Relaxed structures from a DFT study of SiCl3 adsorbed on Ni-terminated δ-Ni2Si(100) (axes b < a < c) precovered with 3.8 SiCl per nm²

They can include metastable forms and reference structures, such as a clean host or a free molecule. Learned potentials proposed many of the starting structures, and made any amorphous part.

A slab (Cl7Ni48Si29), relaxed in rev-vdW-DF2 with the first 32 atoms held:
84
Lattice="10.2355 0 0 -0.551 10.2207 0 0 0 25" pbc="T T F"
Ni 0.311 1.679 6
Ni 7.85 4.234 6
Ni 5.154 6.789 6
Ni 2.457 9.344 6
Ni 4.737 0.949 6.646
Ni 2.041 3.504 6.646
Ni 9.58 6.059 6.646
Ni 6.883 8.614 6.646
Si 9.008 0.055 6.872
Si 6.311 2.61 6.872
Si 3.615 5.165 6.872
Si 0.918 7.72 6.872
Si 2.542 1.332 7.232
Si -0.155 3.887 7.232
Si 7.384 6.443 7.232
Si 4.687 8.998 7.232
Ni 8.507 2.226 7.459
Ni 5.81 4.782 7.459
Ni 3.114 7.337 7.459
Ni 0.417 9.892 7.459
Ni 6.777 0.401 8.104
Ni 4.081 2.956 8.104
Ni 1.384 5.511 8.104
Ni 8.923 8.067 8.104
Ni 0.762 2.154 8.508
Ni 8.3 4.709 8.508
Ni 5.604 7.264 8.508
Ni 2.907 9.819 8.508
Ni 9.268 0.329 9.154
Ni 6.571 2.884 9.154
Ni 3.874 5.439 9.154
Ni 1.178 7.994 9.154
Si 4.984 1.218 9.339
Si 9.837 6.322 9.33
Si 7.144 8.876 9.301
Si 2.288 3.779 9.351
Si 6.055 5.056 9.743
Si 0.672 10.16 9.71
Si 8.775 2.472 9.751
Si 3.341 7.589 9.787
Ni 7.631 6.716 9.948
Ni 4.934 9.252 9.921
Ni 2.793 1.597 9.95
Ni 0.085 4.128 9.965
Ni 4.462 3.491 10.547
Ni 7.257 0.811 10.556
Ni 1.8 5.94 10.566
Ni 9.407 8.561 10.63
Ni 7.881 4.265 10.989
Ni 0.355 1.634 11.077
Ni 5.182 6.764 11.06
Ni 2.403 9.414 11.07
Ni 4.724 0.921 11.621
Ni 2.023 3.507 11.611
Ni 9.542 6.028 11.562
Ni 6.87 8.594 11.576
Si 6.306 2.623 11.665
Si 9.058 0.044 11.997
Si 0.86 7.677 12.022
Si 3.545 5.134 12.218
Ni 3.081 7.343 12.217
Si 4.64 8.961 12.194
Si 2.489 1.352 12.257
Ni 8.482 2.222 12.34
Si -0.157 3.875 12.32
Si 7.356 6.344 12.265
Ni 5.79 4.726 12.413
Ni 0.43 9.864 12.643
Ni 6.777 0.372 13.03
Ni 4.075 2.93 12.988
Ni 1.358 5.544 12.98
Ni 8.829 7.986 13.034
Si 6.975 8.741 13.951
Si 5.059 1.294 14.121
Si 7.554 2.126 14.37
Si 5.766 3.728 14.422
Si -0.408 7.886 14.967
Cl 0.776 9.683 15.03
Cl 1.059 6.266 15.158
Cl 5.894 7.742 15.396
Cl 4.388 0.454 15.882
Cl 8.468 1.696 16.182
Cl 5.239 4.418 16.304
Cl 9.06 7.819 16.885

A slab (Cl7Ni48Si29), relaxed in rev-vdW-DF2 with the first 32 atoms held:
84
Lattice="10.2355 0 0 -0.551 10.2207 0 0 0 25" pbc="T T F"
Ni 0.311 1.679 6
Ni 7.85 4.234 6
Ni 5.154 6.789 6
Ni 2.457 9.344 6
Ni 4.737 0.949 6.646
Ni 2.041 3.504 6.646
Ni 9.58 6.059 6.646
Ni 6.883 8.614 6.646
Si 9.008 0.055 6.872
Si 6.311 2.61 6.872
Si 3.615 5.165 6.872
Si 0.918 7.72 6.872
Si 2.542 1.332 7.232
Si -0.155 3.887 7.232
Si 7.384 6.443 7.232
Si 4.687 8.998 7.232
Ni 8.507 2.226 7.459
Ni 5.81 4.782 7.459
Ni 3.114 7.337 7.459
Ni 0.417 9.892 7.459
Ni 6.777 0.401 8.104
Ni 4.081 2.956 8.104
Ni 1.384 5.511 8.104
Ni 8.923 8.067 8.104
Ni 0.762 2.154 8.508
Ni 8.3 4.709 8.508
Ni 5.604 7.264 8.508
Ni 2.907 9.819 8.508
Ni 9.268 0.329 9.154
Ni 6.571 2.884 9.154
Ni 3.874 5.439 9.154
Ni 1.178 7.994 9.154
Si 4.982 1.21 9.319
Si 2.284 3.776 9.33
Si 9.836 6.323 9.338
Si 7.149 8.875 9.326
Si 8.764 2.479 9.744
Si 6.054 5.054 9.738
Si 3.35 7.586 9.782
Si 0.652 10.139 9.779
Ni 2.787 1.591 9.94
Ni 4.945 9.251 9.923
Ni 0.084 4.133 9.963
Ni 7.623 6.702 9.952
Ni 4.472 3.484 10.534
Ni 7.268 0.815 10.565
Ni 1.798 5.96 10.56
Ni 9.351 8.498 10.595
Ni 7.878 4.269 11.001
Ni 2.498 9.407 11.043
Ni 0.319 1.712 11.061
Ni 5.189 6.766 11.067
Ni 4.747 0.933 11.597
Ni 2.035 3.505 11.578
Ni 9.558 6.013 11.574
Ni 6.891 8.585 11.613
Si 6.31 2.63 11.678
Si 9.043 0.051 12.015
Si 0.861 7.657 12.082
Si 3.567 5.135 12.157
Ni 3.095 7.348 12.237
Si 4.668 8.965 12.201
Si 2.497 1.359 12.259
Si -0.149 3.862 12.325
Si 7.376 6.358 12.274
Ni 0.435 9.86 12.287
Ni 8.462 2.232 12.383
Ni 5.801 4.73 12.422
Ni 6.771 0.371 13.049
Ni 4.073 2.94 12.961
Ni 1.404 5.509 12.96
Ni 8.907 7.965 13.066
Si 7.08 8.789 13.993
Si 4.966 1.231 14.062
Si 7.502 2.116 14.416
Si 5.709 3.7 14.43
Si 9.613 7.185 15.018
Cl 1.384 6.272 15.099
Cl 6.03 7.916 15.539
Cl 4.021 0.262 15.621
Cl 8.574 5.529 15.753
Cl 8.404 1.692 16.229
Cl 5.09 4.443 16.259
Cl -0.442 8.513 16.602

A slab (Cl7Ni48Si29), relaxed in rev-vdW-DF2 with the first 32 atoms held:
84
Lattice="10.2355 0 0 -0.551 10.2207 0 0 0 25" pbc="T T F"
Ni 0.311 1.679 6
Ni 7.85 4.234 6
Ni 5.154 6.789 6
Ni 2.457 9.344 6
Ni 4.737 0.949 6.646
Ni 2.041 3.504 6.646
Ni 9.58 6.059 6.646
Ni 6.883 8.614 6.646
Si 9.008 0.055 6.872
Si 6.311 2.61 6.872
Si 3.615 5.165 6.872
Si 0.918 7.72 6.872
Si 2.542 1.332 7.232
Si -0.155 3.887 7.232
Si 7.384 6.443 7.232
Si 4.687 8.998 7.232
Ni 8.507 2.226 7.459
Ni 5.81 4.782 7.459
Ni 3.114 7.337 7.459
Ni 0.417 9.892 7.459
Ni 6.777 0.401 8.104
Ni 4.081 2.956 8.104
Ni 1.384 5.511 8.104
Ni 8.923 8.067 8.104
Ni 0.762 2.154 8.508
Ni 8.3 4.709 8.508
Ni 5.604 7.264 8.508
Ni 2.907 9.819 8.508
Ni 9.268 0.329 9.154
Ni 6.571 2.884 9.154
Ni 3.874 5.439 9.154
Ni 1.178 7.994 9.154
Si 4.996 1.214 9.334
Si 2.296 3.762 9.34
Si 9.83 6.33 9.293
Si 7.139 8.895 9.351
Si 6.069 5.058 9.71
Si 3.368 7.614 9.714
Si 8.731 2.492 9.79
Si 0.672 10.139 9.763
Ni 0.088 4.139 9.934
Ni 7.63 6.706 9.934
Ni 2.788 1.586 9.957
Ni 4.921 9.248 9.965
Ni 7.187 0.857 10.528
Ni 1.811 6.043 10.543
Ni 4.63 3.403 10.572
Ni 9.366 8.55 10.598
Ni 0.324 1.65 11.041
Ni 7.74 4.29 11.124
Ni 5.127 6.773 11.051
Ni 2.446 9.248 11.124
Ni 9.593 6.051 11.523
Ni 4.702 0.953 11.576
Ni 1.96 3.419 11.593
Ni 6.845 8.556 11.589
Si 3.561 5.102 11.707
Si 0.898 7.67 12.115
Si 8.369 10.206 12.081
Ni 8.477 2.207 12.222
Si 6.248 2.574 12.239
Si 9.989 3.902 12.243
Si 7.425 6.406 12.242
Si 2.523 1.227 12.278
Si 4.632 9.041 12.28
Ni 0.351 9.863 12.443
Ni 5.749 4.845 12.641
Ni 3.163 7.28 12.633
Ni 6.758 0.383 12.879
Ni 1.361 5.468 12.932
Ni 4.005 2.918 12.96
Ni 8.926 8.017 12.995
Si 5.01 6.661 13.76
Si 2.224 3.727 14.058
Si 4.582 4.36 14.585
Si 2.757 6.081 14.599
Si -0.189 9.631 14.595
Cl 5.881 7.735 15.312
Cl 9.298 7.69 15.253
Cl 9.109 0.625 15.436
Cl 1.298 2.98 15.74
Cl 1.496 9.842 15.783
Cl 5.382 3.936 16.43
Cl 2.38 6.624 16.544

A slab (Cl7Ni48Si29), relaxed in rev-vdW-DF2 with the first 32 atoms held:
84
Lattice="10.2355 0 0 -0.551 10.2207 0 0 0 25" pbc="T T F"
Ni 0.311 1.679 6
Ni 7.85 4.234 6
Ni 5.154 6.789 6
Ni 2.457 9.344 6
Ni 4.737 0.949 6.646
Ni 2.041 3.504 6.646
Ni 9.58 6.059 6.646
Ni 6.883 8.614 6.646
Si 9.008 0.055 6.872
Si 6.311 2.61 6.872
Si 3.615 5.165 6.872
Si 0.918 7.72 6.872
Si 2.542 1.332 7.232
Si -0.155 3.887 7.232
Si 7.384 6.443 7.232
Si 4.687 8.998 7.232
Ni 8.507 2.226 7.459
Ni 5.81 4.782 7.459
Ni 3.114 7.337 7.459
Ni 0.417 9.892 7.459
Ni 6.777 0.401 8.104
Ni 4.081 2.956 8.104
Ni 1.384 5.511 8.104
Ni 8.923 8.067 8.104
Ni 0.762 2.154 8.508
Ni 8.3 4.709 8.508
Ni 5.604 7.264 8.508
Ni 2.907 9.819 8.508
Ni 9.268 0.329 9.154
Ni 6.571 2.884 9.154
Ni 3.874 5.439 9.154
Ni 1.178 7.994 9.154
Si 2.295 3.758 9.345
Si 9.834 6.323 9.303
Si 7.124 8.883 9.319
Si 4.993 1.211 9.35
Si 6.07 5.044 9.733
Si 0.674 10.156 9.722
Si 8.755 2.487 9.765
Si 3.346 7.626 9.757
Ni 0.101 4.138 9.947
Ni 7.646 6.71 9.916
Ni 2.802 1.581 9.978
Ni 4.908 9.26 9.982
Ni 1.782 6.029 10.525
Ni 7.171 0.861 10.564
Ni 4.576 3.362 10.573
Ni 9.421 8.531 10.608
Ni 0.377 1.662 11.044
Ni 7.866 4.306 11.046
Ni 5.194 6.836 10.979
Ni 2.359 9.339 11.127
Ni 9.603 6.072 11.549
Ni 2.036 3.471 11.632
Ni 6.874 8.589 11.567
Ni 4.732 0.882 11.67
Si 3.611 5.189 11.661
Si 8.985 0.018 11.851
Si 6.343 2.619 11.988
Ni 8.545 2.231 12.198
Si 7.364 6.405 12.223
Si 0.875 7.717 12.173
Si 2.471 1.258 12.278
Si -0.18 3.938 12.271
Si 4.734 8.918 12.334
Ni 5.763 4.789 12.36
Ni 3.129 7.312 12.392
Ni 0.297 9.9 12.619
Ni 6.812 0.422 13.048
Ni 1.405 5.529 12.95
Ni 8.881 7.996 12.992
Ni 4.059 2.938 13.057
Si 4.928 1.157 13.983
Si 2.312 3.865 14.095
Si 4.836 4.684 14.395
Si 3.075 6.305 14.401
Si 9.463 9.637 14.604
Cl 8.154 0.581 14.97
Cl 8.594 7.686 15.225
Cl 4.308 0.329 15.757
Cl 1.443 3.062 15.78
Cl 5.748 4.258 16.21
Cl 2.546 7.077 16.248
Cl 0.268 10.026 16.344

A slab (Cl7Ni48Si29), relaxed in rev-vdW-DF2 with the first 32 atoms held:
84
Lattice="10.2355 0 0 -0.551 10.2207 0 0 0 25" pbc="T T F"
Ni 0.311 1.679 6
Ni 7.85 4.234 6
Ni 5.154 6.789 6
Ni 2.457 9.344 6
Ni 4.737 0.949 6.646
Ni 2.041 3.504 6.646
Ni 9.58 6.059 6.646
Ni 6.883 8.614 6.646
Si 9.008 0.055 6.872
Si 6.311 2.61 6.872
Si 3.615 5.165 6.872
Si 0.918 7.72 6.872
Si 2.542 1.332 7.232
Si -0.155 3.887 7.232
Si 7.384 6.443 7.232
Si 4.687 8.998 7.232
Ni 8.507 2.226 7.459
Ni 5.81 4.782 7.459
Ni 3.114 7.337 7.459
Ni 0.417 9.892 7.459
Ni 6.777 0.401 8.104
Ni 4.081 2.956 8.104
Ni 1.384 5.511 8.104
Ni 8.923 8.067 8.104
Ni 0.762 2.154 8.508
Ni 8.3 4.709 8.508
Ni 5.604 7.264 8.508
Ni 2.907 9.819 8.508
Ni 9.268 0.329 9.154
Ni 6.571 2.884 9.154
Ni 3.874 5.439 9.154
Ni 1.178 7.994 9.154
Si 4.988 1.213 9.342
Si 2.293 3.783 9.339
Si 9.841 6.328 9.335
Si 7.142 8.874 9.302
Si 8.771 2.484 9.733
Si 6.073 5.057 9.714
Si 0.658 10.177 9.726
Si 3.35 7.572 9.799
Ni 2.79 1.603 9.943
Ni 4.923 9.241 9.935
Ni 0.08 4.123 9.959
Ni 7.636 6.7 9.968
Ni 7.297 0.833 10.539
Ni 4.494 3.531 10.577
Ni 1.797 5.933 10.563
Ni 9.388 8.584 10.576
Ni 2.371 9.374 11.05
Ni 0.238 1.629 11.13
Ni 7.83 4.201 11.059
Ni 5.187 6.659 11.134
Ni 9.531 5.989 11.547
Ni 6.869 8.601 11.527
Ni 4.649 0.838 11.592
Ni 2.04 3.502 11.589
Si 6.243 2.523 11.688
Si 0.818 7.67 12.026
Si 2.432 1.325 12.229
Ni 3.066 7.33 12.212
Si 4.699 8.884 12.242
Si 8.419 10.205 12.171
Si -0.095 3.847 12.291
Si 3.569 5.107 12.255
Si 7.319 6.454 12.295
Ni 8.46 2.24 12.582
Ni 5.856 4.681 12.64
Ni 0.407 9.868 12.648
Ni 6.732 0.335 12.917
Ni 8.879 8.003 12.898
Ni 4.042 2.851 12.964
Ni 1.365 5.554 12.983
Si 7.712 4.026 13.727
Si 4.952 1.096 14.052
Si 7.3 1.75 14.556
Si 5.455 3.472 14.589
Si 9.748 7.954 14.901
Cl 0.558 9.87 15.005
Cl 1.216 6.536 15.124
Cl 8.61 4.89 15.381
Cl 4.269 0.097 15.728
Cl 8.103 1.307 16.392
Cl 5.01 4.247 16.439
Cl 8.919 7.923 16.803
